Calculated properties

According to PBEsol, PtS3SeTa (space group P3m1) has a density of states within about 0.2 eV of the Fermi level of 0.356 states/eV per atom.